First-principles data

## Cr5Te6Se2 (C2/m), neutral Se vacancy, 26-atom cell
GGA-PBEsol results
density of states within about 0.4 eV of the Fermi level: 0.434 states/eV per atom
spin polarisation near the Fermi level: 68.87 %
net spin moment of the cell: 30.04 μB
largest spin moment on one atom: 3.179 μB

## epsilon-tricobalt nitride
optB86b-vdW results
density of states within about 0.4 eV of the Fermi level: 1.280 states/eV per atom
spin polarisation near the Fermi level: -41.01 %
largest spin moment on one atom: 0.806 μB

## HfN₆Ta₅ (P-3m1), zirconium replacing hafnium, 1 in 4
GGA-PBEsol results
density of states within about 0.4 eV of the Fermi level: 0.302 states/eV per atom

## CNTa₂ (P-3m1)
HSE06 hybrid DFT results
density of states within about 0.4 eV of the Fermi level: 0.334 states/eV per atom

## C₂GaMgV₄ (P-6m2), neutral gallium-on-magnesium antisite defect, 32-atom cell
GGA-PBEsol results
density of states within about 0.4 eV of the Fermi level: 0.579 states/eV per atom

## Hf3Zr3GaSb2 (P-62m)
r2SCAN meta-GGA results
density of states within about 0.4 eV of the Fermi level: 0.377 states/eV per atom
shear modulus (Hill average): 66.31 GPa
Young's modulus (Hill average): 168.7 GPa
elastic constant C11: 221.7 GPa
elastic constant C12: 84.68 GPa
elastic constant C13: 86.16 GPa

## monoclinic tungsten diphosphide, scandium replacing tungsten, 25% Sc
r2SCAN meta-GGA results
remark: doubtful: the average over energy may be far from the value at the Fermi level itself, and can even change the other way
density of states within about 0.4 eV of the Fermi level: 0.273 states/eV per atom

## Ge₃V₂Zr₃ (P6₃/mcm), neutral zirconium self-interstitial, 32-atom cell
GGA-PBEsol results
density of states within about 0.4 eV of the Fermi level: 0.625 states/eV per atom